dissociation of H from adsorbed AlH₂(N(CH₃)₂), leaving AlH(N(CH₃)₂)* with H* also adsorbed, on the Al/Ru-terminated (110) facet of RuAl was studied in harmonic transition-state theory on r2SCAN+rVV10//rev-vdW-DF2 (remark: the same calculation in rev-vdW-DF2 missed its lab check on barriers; the slab's lower magnetic state isn't used), where its decadic logarithm of the forward rate coefficient in s⁻¹ at 200 °C equals 12.7, its decadic logarithm of the forward rate coefficient in s⁻¹ at 300 °C equals 12.8, its decadic logarithm of the forward rate coefficient in s⁻¹ at 400 °C equals 12.9 and its log10 γ at 300 °C, γ = reaction probability per gas-surface collision equals 0.0.

the dissociation of adsorbed Al(N(CH₃)₂)2F into adsorbed Al(N(CH₃)₂)F and N(CH₃)₂ on Al-terminated Ni₂Al₃(101̄1) was studied in harmonic transition-state theory on RPBE//rev-vdW-DF2, where its decadic logarithm of the forward rate coefficient in s⁻¹ at 200 °C equals 4.8, its decadic logarithm of the forward rate coefficient in s⁻¹ at 300 °C equals 6.4, its decadic logarithm of the forward rate coefficient in s⁻¹ at 400 °C equals 7.4, its log₁₀(k_−1/s⁻¹), reverse step, per site with θ = 1 for each reacting adsorbate, T = 300 °C equals 5.8 and its log10 γ at 300 °C, γ = reaction probability per gas-surface collision equals 0.0.